Calculated properties

* wurtzite GaN in P63mc, K on Ga's site, charge +1, spin 3/2, about Cs symmetry, nucleus: N with 3 Ga at 1.94 to 1.96 Å and 1 K at 2.36 Å, with the most spin, mean of 3 alike: r²SCAN on HSE06 geometries (remark: a state with opposed spins is lower; the ground state is unsure) ¹⁴N nuclear quadrupole coupling constant 3.54 MHz, Voronoi spin population of the atom 0.774 electrons
* wurtzite AlN in P63mc, Ca on Al's site, charge 0, spin 1/2, about Cs symmetry, nucleus: N with 4 Al at 1.86 to 1.90 Å, 2.78 Å from the atom with the most spin, mean of 2 alike: r²SCAN on HSE06 geometries ¹⁴N nuclear quadrupole coupling constant -0.09 MHz, Voronoi spin population of the atom 0.062 electrons
* hexagonal BN, B–B complex (B_{N}–B_{N}), at the measured lattice, charge +1, spin 1/2, about Cs symmetry, nucleus: N with 3 B at 1.45 Å, 3.56 Å from the atom with the most spin, mean of 2 alike: r²SCAN on HSE06 geometries ¹⁴N nuclear quadrupole coupling constant 0.19 MHz, Voronoi spin population of the atom 0.034 electrons